Computed values

triclinic NiCa₂SbO₆ (space group P-1, No. 2)
functional: r²SCAN+U
volume: 11.4 Å^3/atom

antiperovskite SnFe₃N (space group Pm-3m, No. 221)
functional: r2SCAN
volume: 12.0 Å^3/atom